First-principles data

We ran DFT-LDA on RbTlS in No. 156 and found that its average volume per atom is 31.0 Å3/atom.